| formula | space group | case | theory | remark | result |
|---|---|---|---|---|---|
| K2P3 | Fddd | neutral K vacancy (8-fold site), 40-atom cell | DFT (LDA) | doubtful: the moment doesn't fit the electron count, so bands are partly filled on this k-mesh | net spin magnetization integrated over the cell 0.615 Bohr magnetons; maximum local spin moment 0.087 Bohr magnetons |
| cubic perovskite rubidium nickel fluoride | - | iron at the nickel position (FeNi), site fraction 1/6 | r²SCAN+rVV10 | doubtful: the run may have ended in a false, metastable or unconverged electronic or spin state | net spin magnetization integrated over the cell 2 Bohr magnetons; maximum local spin moment 3.530 Bohr magnetons |
| ScNbPt2Sn2 | Pmn21 | neutral Sc interstitial, 24-atom cell | DFT (r2SCAN) | - | net spin magnetization integrated over the cell 3 Bohr magnetons; maximum local spin moment 1.441 Bohr magnetons |
| CoMoNbTi | F-43m, no. 216 | copper at the cobalt position (CuCo), site fraction 1/8 | DFT (LDA) | doubtful | net spin magnetization integrated over the cell 0.003 Bohr magnetons |
| AgAlGeO4 | I-4, no. 82 | zinc at the aluminum position (ZnAl), site fraction 1/5 | WC | - | net spin magnetization integrated over the cell 1 Bohr magnetons; maximum local spin moment 0.112 Bohr magnetons |
| O1-NiO2 | P-3m1 | Cd substituting for Ni, 5.56% Cd | r²SCAN+rVV10 | - | net spin magnetization integrated over the cell 2 Bohr magnetons; maximum local spin moment 0.292 Bohr magnetons |
| Ge3N8SiSn2 | R3m, no. 160 | neutral tin monovacancy (VSn) (4-fold site), cell size N_atoms = 28 | DFT-PBEsol | - | net spin magnetization integrated over the cell 4 Bohr magnetons; maximum local spin moment 0.654 Bohr magnetons |
| hexagonal pentavanadium trisilicide | - | titanium at the vanadium position (Ti_V) (15-fold site), site fraction 1/20 | DFT (r2SCAN) | doubtful: two programs disagree under PBEsol | net spin magnetization integrated over the cell 0.403 Bohr magnetons |
| stibnite antimony trisulfide | - | silicon at the antimony position (SiSb) (3-fold site), site fraction 1/16 | BEEF-vdW | - | net spin magnetization integrated over the cell 0.999 Bohr magnetons; maximum local spin moment 0.242 Bohr magnetons |
| MgO3V | Cmcm, no. 63 | gold at the vanadium position (Au_V), 16.7% Au doping | DFT-PBEsol | - | net spin magnetization integrated over the cell 2 Bohr magnetons; maximum local spin moment 0.567 Bohr magnetons |
| Al4Fe3Pt | P4/mmm, no. 123 | neutral antisite platinum on the iron sublattice (PtFe) (site 2 of 3), cell size N_atoms = 32 | v2-sregTM | doubtful | net spin magnetization integrated over the cell 2.116 Bohr magnetons |
| alpha-NiMoO4 | C2/m | Nb substituting for Mo (site 1 of 2), 1 in 4 | SCAN+rVV10 | - | net spin magnetization integrated over the cell 7 Bohr magnetons; maximum local spin moment 1.639 Bohr magnetons |